Relaxed structures from a DFT study of atomic I adsorbed on Si-terminated Mo3Si(110) precovered with 7.4 Br per nm²

They can include metastable forms and reference structures, such as a clean host or a free molecule. Learned potentials proposed many of the starting structures, and made any amorphous part.

A slab (Br10IMo48Si24), relaxed in rev-vdW-DF2 with the first 32 atoms held:
83
Lattice="11.9807 0 0 -3.9936 11.2955 0 0 0 22.5" pbc="T T F"
Si 5.99 0 6
Si 9.984 1.412 6
Si 1.997 2.824 6
Si 5.99 4.236 6
Si -1.997 5.648 6
Si 1.997 7.06 6
Si 5.99 8.472 6
Si -1.997 9.884 6
Mo 0.499 0.706 6.865
Mo 3.494 0.706 6.865
Mo -0.499 3.53 6.865
Mo 8.486 3.53 6.865
Mo 4.493 6.354 6.865
Mo 7.488 6.354 6.865
Mo 0.499 9.178 6.865
Mo 3.494 9.178 6.865
Mo 7.987 0.706 7.729
Mo 5.99 2.118 7.729
Mo 3.994 3.53 7.729
Mo 1.997 4.942 7.729
Mo 0 6.354 7.729
Mo -1.997 7.766 7.729
Mo 7.987 9.178 7.729
Mo 5.99 10.589 7.729
Mo 1.498 2.118 8.594
Mo 10.483 2.118 8.594
Mo 6.489 4.942 8.594
Mo 9.485 4.942 8.594
Mo 2.496 7.766 8.594
Mo 5.491 7.766 8.594
Mo -1.498 10.589 8.594
Mo 1.498 10.589 8.594
Si 7.995 2.816 9.42
Si 0.012 4.25 9.423
Si 3.979 5.666 9.425
Si 7.999 7.064 9.45
Si 0.017 8.46 9.412
Si 4.002 9.902 9.417
Si 7.967 11.291 9.436
Si 3.996 1.427 9.458
Mo 6.522 0.795 10.313
Mo 5.45 3.478 10.338
Mo 2.548 3.612 10.332
Mo -1.428 6.433 10.331
Mo -2.534 9.125 10.327
Mo 6.541 9.229 10.331
Mo 9.442 0.637 10.377
Mo 1.432 6.255 10.409
Mo 1.992 0.675 11.106
Mo 0.011 2.124 11.114
Mo 9.992 3.548 11.1
Mo 7.963 4.94 11.094
Mo 5.995 6.357 11.149
Mo 4.019 7.789 11.119
Mo 2 9.189 11.087
Mo -0.013 10.585 11.143
Mo 7.562 2.312 12.034
Mo 3.659 5.109 12.038
Mo -0.381 7.991 12.043
Mo 4.447 2.012 12.108
Mo 8.404 7.701 12.064
Mo 4.366 10.377 12.054
Mo 7.604 10.688 12.068
Mo 0.308 4.66 12.207
Si 5.981 0.077 12.701
Si 10.022 1.448 12.74
Si 1.997 2.779 12.664
Si 9.952 5.639 12.651
Si 2.038 7.11 12.724
Si 5.989 4.224 12.858
Si 6.044 8.505 12.855
Si -2.029 9.877 12.86
Br 11.296 0.344 14.538
Br 8.657 2.505 14.461
Br 3.279 5.943 14.498
Br 0.482 7.925 14.505
Br 3.222 2.254 14.586
Br 9.037 6.585 14.559
Br 0.117 4.399 14.729
I 3.309 10.444 14.74
Br 5.989 8.209 15.146
Br -1.777 10.185 15.142
Br 6.157 4.462 15.155

A slab (Br10IMo48Si24), relaxed in rev-vdW-DF2 with the first 32 atoms held:
83
Lattice="11.9807 0 0 -3.9936 11.2955 0 0 0 22.5" pbc="T T F"
Si 5.99 0 6
Si 9.984 1.412 6
Si 1.997 2.824 6
Si 5.99 4.236 6
Si -1.997 5.648 6
Si 1.997 7.06 6
Si 5.99 8.472 6
Si -1.997 9.884 6
Mo 0.499 0.706 6.865
Mo 3.494 0.706 6.865
Mo -0.499 3.53 6.865
Mo 8.486 3.53 6.865
Mo 4.493 6.354 6.865
Mo 7.488 6.354 6.865
Mo 0.499 9.178 6.865
Mo 3.494 9.178 6.865
Mo 7.987 0.706 7.729
Mo 5.99 2.118 7.729
Mo 3.994 3.53 7.729
Mo 1.997 4.942 7.729
Mo 0 6.354 7.729
Mo -1.997 7.766 7.729
Mo 7.987 9.178 7.729
Mo 5.99 10.589 7.729
Mo 1.498 2.118 8.594
Mo 10.483 2.118 8.594
Mo 6.489 4.942 8.594
Mo 9.485 4.942 8.594
Mo 2.496 7.766 8.594
Mo 5.491 7.766 8.594
Mo -1.498 10.589 8.594
Mo 1.498 10.589 8.594
Si 7.994 2.818 9.417
Si 0.013 4.251 9.424
Si 3.981 5.665 9.428
Si 7.999 7.063 9.448
Si 0.015 8.459 9.412
Si 4.001 9.903 9.415
Si 7.969 11.292 9.436
Si 3.997 1.426 9.46
Mo 6.522 0.799 10.312
Mo 5.446 3.476 10.342
Mo 2.551 3.609 10.328
Mo -1.429 6.432 10.332
Mo -2.536 9.125 10.327
Mo 6.54 9.228 10.329
Mo 9.442 0.638 10.373
Mo 1.435 6.254 10.413
Mo 1.993 0.677 11.112
Mo 0.014 2.128 11.113
Mo 9.992 3.546 11.103
Mo 7.961 4.936 11.093
Mo 5.994 6.357 11.148
Mo 4.019 7.79 11.118
Mo 2 9.191 11.078
Mo -0.014 10.587 11.145
Mo 7.564 2.316 12.035
Mo 3.653 5.1 12.045
Mo -0.381 7.991 12.036
Mo 4.374 10.382 12.036
Mo 4.449 2.001 12.134
Mo 8.397 7.695 12.06
Mo 7.603 10.69 12.063
Mo 0.308 4.666 12.208
Si 5.988 0.065 12.693
Si 10.018 1.45 12.74
Si 2.006 2.788 12.67
Si 9.946 5.635 12.652
Si 2.049 7.119 12.727
Si 5.996 4.232 12.859
Si 6.042 8.506 12.854
Si -2.038 9.863 12.857
Br 11.311 0.374 14.53
Br 8.61 2.446 14.475
Br 3.283 5.929 14.504
Br 0.542 7.974 14.494
Br 3.268 10.501 14.531
Br 9.042 6.607 14.552
Br 0.089 4.45 14.732
I 3.3 2.2 14.801
Br 6.221 4.548 15.142
Br 5.909 8.288 15.138
Br -1.855 10.07 15.163

A slab (Br10IMo48Si24), relaxed in rev-vdW-DF2 with the first 32 atoms held:
83
Lattice="11.9807 0 0 -3.9936 11.2955 0 0 0 22.5" pbc="T T F"
Si 5.99 0 6
Si 9.984 1.412 6
Si 1.997 2.824 6
Si 5.99 4.236 6
Si -1.997 5.648 6
Si 1.997 7.06 6
Si 5.99 8.472 6
Si -1.997 9.884 6
Mo 0.499 0.706 6.865
Mo 3.494 0.706 6.865
Mo -0.499 3.53 6.865
Mo 8.486 3.53 6.865
Mo 4.493 6.354 6.865
Mo 7.488 6.354 6.865
Mo 0.499 9.178 6.865
Mo 3.494 9.178 6.865
Mo 7.987 0.706 7.729
Mo 5.99 2.118 7.729
Mo 3.994 3.53 7.729
Mo 1.997 4.942 7.729
Mo 0 6.354 7.729
Mo -1.997 7.766 7.729
Mo 7.987 9.178 7.729
Mo 5.99 10.589 7.729
Mo 1.498 2.118 8.594
Mo 10.483 2.118 8.594
Mo 6.489 4.942 8.594
Mo 9.485 4.942 8.594
Mo 2.496 7.766 8.594
Mo 5.491 7.766 8.594
Mo -1.498 10.589 8.594
Mo 1.498 10.589 8.594
Si 3.979 1.425 9.413
Si 7.974 2.821 9.449
Si 0.014 4.22 9.425
Si 3.982 5.634 9.428
Si 7.98 7.066 9.418
Si 4.012 9.888 9.435
Si 7.98 11.278 9.415
Si -0.002 8.457 9.458
Mo 9.434 0.656 10.328
Mo 6.528 0.758 10.326
Mo 5.425 3.452 10.333
Mo 1.444 6.273 10.336
Mo -1.455 6.407 10.341
Mo -2.528 9.086 10.311
Mo 2.56 3.629 10.408
Mo 6.533 9.249 10.371
Mo 1.996 0.696 11.078
Mo -0.023 2.097 11.117
Mo 9.978 3.527 11.148
Mo 8.01 4.946 11.099
Mo 5.985 6.341 11.107
Mo 3.985 7.761 11.115
Mo 2.002 9.204 11.109
Mo 0.013 10.591 11.144
Mo 4.378 1.894 12.04
Mo 0.333 4.772 12.043
Mo 8.411 7.573 12.036
Mo 7.61 10.801 12.035
Mo 7.576 2.184 12.062
Mo -0.457 7.881 12.115
Mo 4.378 10.493 12.066
Mo 3.683 5.213 12.208
Si 1.955 2.774 12.726
Si 6.014 4.243 12.665
Si 2.001 7.094 12.674
Si 5.962 8.445 12.738
Si -1.994 9.819 12.694
Si 6.023 0.007 12.857
Si 9.934 1.379 12.852
Si -2.001 5.656 12.859
Br 3.456 1.904 14.5
Br 6.973 3.255 14.549
Br 0.698 3.96 14.502
Br 7.382 7.46 14.477
Br 4.675 9.535 14.532
Br -3.267 10.696 14.528
Br 0.737 7.649 14.578
I 3.942 5.555 14.936
Br 10.074 1.611 15.136
Br 1.783 11.003 15.141
Br 9.802 5.402 15.152

A slab (Br10IMo48Si24), relaxed in rev-vdW-DF2 with the first 32 atoms held:
83
Lattice="11.9807 0 0 -3.9936 11.2955 0 0 0 22.5" pbc="T T F"
Si 5.99 0 6
Si 9.984 1.412 6
Si 1.997 2.824 6
Si 5.99 4.236 6
Si -1.997 5.648 6
Si 1.997 7.06 6
Si 5.99 8.472 6
Si -1.997 9.884 6
Mo 0.499 0.706 6.865
Mo 3.494 0.706 6.865
Mo -0.499 3.53 6.865
Mo 8.486 3.53 6.865
Mo 4.493 6.354 6.865
Mo 7.488 6.354 6.865
Mo 0.499 9.178 6.865
Mo 3.494 9.178 6.865
Mo 7.987 0.706 7.729
Mo 5.99 2.118 7.729
Mo 3.994 3.53 7.729
Mo 1.997 4.942 7.729
Mo 0 6.354 7.729
Mo -1.997 7.766 7.729
Mo 7.987 9.178 7.729
Mo 5.99 10.589 7.729
Mo 1.498 2.118 8.594
Mo 10.483 2.118 8.594
Mo 6.489 4.942 8.594
Mo 9.485 4.942 8.594
Mo 2.496 7.766 8.594
Mo 5.491 7.766 8.594
Mo -1.498 10.589 8.594
Mo 1.498 10.589 8.594
Si 3.993 1.433 9.416
Si 7.979 2.814 9.437
Si 3.991 5.647 9.414
Si 8 7.072 9.418
Si 0.006 8.479 9.427
Si 4.007 9.891 9.447
Si -3.989 11.289 9.416
Si 0.009 4.247 9.456
Mo 9.453 0.663 10.344
Mo 6.548 0.754 10.328
Mo 2.521 3.632 10.324
Mo -1.418 6.408 10.316
Mo 6.553 9.263 10.333
Mo 5.442 3.449 10.354
Mo 1.437 6.282 10.38
Mo -2.555 9.096 10.364
Mo 1.998 0.703 11.078
Mo 7.991 4.939 11.077
Mo 5.997 6.361 11.095
Mo 3.979 7.763 11.098
Mo 2.007 9.189 11.142
Mo 0.03 10.613 11.105
Mo -0.008 2.121 11.16
Mo 9.989 3.526 11.16
Mo 4.394 1.903 12.026
Mo 3.593 5.153 12.037
Mo -0.357 7.902 12.028
Mo 7.602 2.216 12.062
Mo 8.31 7.571 12.072
Mo 4.411 10.503 12.074
Mo 7.623 10.798 12.067
Mo 0.365 4.76 12.29
Si 1.999 2.83 12.666
Si 6.006 4.267 12.717
Si 9.982 5.648 12.677
Si 5.997 8.46 12.675
Si -1.955 9.922 12.707
Si 2.013 7.1 12.838
Si 6.047 0.029 12.853
Si 9.954 1.392 12.873
Br 3.209 2.018 14.517
Br 7.233 3.155 14.517
Br 4.55 5.26 14.5
Br -0.688 8.853 14.472
Br 8.777 6.521 14.553
Br 5.023 9.451 14.566
Br -3.592 10.641 14.563
Br 0.32 4.651 14.796
Br 2.221 7.488 15.091
Br 1.912 11.149 15.145
I 10.168 1.774 15.402

A slab (Br10IMo48Si24), relaxed in rev-vdW-DF2 with the first 32 atoms held:
83
Lattice="11.9807 0 0 -3.9936 11.2955 0 0 0 22.5" pbc="T T F"
Si 5.99 0 6
Si 9.984 1.412 6
Si 1.997 2.824 6
Si 5.99 4.236 6
Si -1.997 5.648 6
Si 1.997 7.06 6
Si 5.99 8.472 6
Si -1.997 9.884 6
Mo 0.499 0.706 6.865
Mo 3.494 0.706 6.865
Mo -0.499 3.53 6.865
Mo 8.486 3.53 6.865
Mo 4.493 6.354 6.865
Mo 7.488 6.354 6.865
Mo 0.499 9.178 6.865
Mo 3.494 9.178 6.865
Mo 7.987 0.706 7.729
Mo 5.99 2.118 7.729
Mo 3.994 3.53 7.729
Mo 1.997 4.942 7.729
Mo 0 6.354 7.729
Mo -1.997 7.766 7.729
Mo 7.987 9.178 7.729
Mo 5.99 10.589 7.729
Mo 1.498 2.118 8.594
Mo 10.483 2.118 8.594
Mo 6.489 4.942 8.594
Mo 9.485 4.942 8.594
Mo 2.496 7.766 8.594
Mo 5.491 7.766 8.594
Mo -1.498 10.589 8.594
Mo 1.498 10.589 8.594
Si 3.989 1.404 9.428
Si 7.973 2.812 9.418
Si 0.003 4.238 9.415
Si 7.996 7.068 9.436
Si 0.001 8.449 9.415
Si 3.988 9.891 9.415
Si 7.975 11.291 9.445
Si 3.985 5.637 9.461
Mo 9.421 0.621 10.331
Mo 5.411 3.476 10.319
Mo 1.474 6.252 10.326
Mo -2.553 9.129 10.326
Mo 6.525 9.223 10.337
Mo 6.545 0.787 10.367
Mo 2.555 3.6 10.374
Mo -1.448 6.433 10.358
Mo 1.987 0.696 11.143
Mo 0.015 2.122 11.099
Mo 9.977 3.524 11.097
Mo 7.982 4.943 11.079
Mo 1.995 9.179 11.079
Mo -0.03 10.566 11.107
Mo 5.987 6.36 11.158
Mo 4.003 7.766 11.157
Mo 4.346 1.98 12.032
Mo 0.403 4.731 12.039
Mo -0.397 7.982 12.024
Mo 7.665 2.312 12.071
Mo 8.374 7.666 12.058
Mo 4.355 10.382 12.063
Mo 7.57 10.677 12.071
Mo 3.622 5.109 12.293
Si 9.977 1.421 12.672
Si 5.985 4.239 12.685
Si 9.962 5.615 12.722
Si 2.003 7.043 12.675
Si 1.954 11.254 12.714
Si 1.983 2.791 12.844
Si 6.025 8.497 12.862
Si -2.056 9.852 12.853
Br 4.677 1.042 14.478
Br 7.221 3.34 14.545
Br -0.549 4.638 14.502
Br 8.733 6.715 14.522
Br 0.768 7.886 14.505
Br 10.925 0.405 14.564
Br 3.571 10.518 14.565
I 3.713 5.267 15.006
Br 1.723 2.341 15.086
Br 5.851 8.178 15.138
Br -1.917 10.018 15.145

A slab (Br10Mo48Si24), relaxed in rev-vdW-DF2 with the first 32 atoms held:
82
Lattice="11.9807 0 0 -3.9936 11.2955 0 0 0 22.5" pbc="T T F"
Si 5.99 0 6
Si 9.984 1.412 6
Si 1.997 2.824 6
Si 5.99 4.236 6
Si -1.997 5.648 6
Si 1.997 7.06 6
Si 5.99 8.472 6
Si -1.997 9.884 6
Mo 0.499 0.706 6.865
Mo 3.494 0.706 6.865
Mo -0.499 3.53 6.865
Mo 8.486 3.53 6.865
Mo 4.493 6.354 6.865
Mo 7.488 6.354 6.865
Mo 0.499 9.178 6.865
Mo 3.494 9.178 6.865
Mo 7.987 0.706 7.729
Mo 5.99 2.118 7.729
Mo 3.994 3.53 7.729
Mo 1.997 4.942 7.729
Mo 0 6.354 7.729
Mo -1.997 7.766 7.729
Mo 7.987 9.178 7.729
Mo 5.99 10.589 7.729
Mo 1.498 2.118 8.594
Mo 10.483 2.118 8.594
Mo 6.489 4.942 8.594
Mo 9.485 4.942 8.594
Mo 2.496 7.766 8.594
Mo 5.491 7.766 8.594
Mo -1.498 10.589 8.594
Mo 1.498 10.589 8.594
Si 11.965 0.006 9.422
Si 7.995 2.816 9.431
Si 0.005 4.255 9.428
Si 3.984 5.653 9.412
Si 0.016 8.458 9.42
Si 3.998 9.894 9.41
Si 4.005 1.427 9.454
Si 7.999 7.06 9.466
Mo 6.553 0.799 10.324
Mo 2.559 3.617 10.329
Mo -1.443 6.429 10.34
Mo -2.543 9.118 10.336
Mo 6.559 9.239 10.307
Mo 9.405 0.632 10.353
Mo 5.465 3.461 10.352
Mo 1.424 6.255 10.406
Mo 1.999 0.686 11.095
Mo 0.018 2.132 11.088
Mo 9.975 3.527 11.146
Mo 7.952 4.907 11.129
Mo 5.993 6.341 11.14
Mo 4.003 7.769 11.083
Mo 2.011 9.2 11.094
Mo -0.015 10.595 11.124
Mo 3.664 5.129 12.037
Mo -0.393 8.006 12.039
Mo 7.622 10.711 12.033
Mo 4.455 2.003 12.108
Mo 8.397 7.699 12.125
Mo 4.319 10.375 12.071
Mo 7.616 2.255 12.213
Mo 0.306 4.676 12.21
Si 6.006 0.062 12.675
Si 10.01 1.431 12.667
Si 1.996 2.795 12.652
Si 9.946 5.643 12.666
Si 2.021 7.122 12.722
Si 6.06 8.491 12.703
Si 6 4.242 12.868
Si -2.031 9.896 12.851
Br 11.231 0.63 14.487
Br 3.289 5.989 14.487
Br 0.576 8.082 14.503
Br 3.241 2.298 14.579
Br 9.107 6.667 14.591
Br 4.776 9.396 14.564
Br 7.882 1.895 14.747
Br 0.131 4.479 14.738
Br 6.208 4.761 15.108
Br -1.867 10.241 15.137
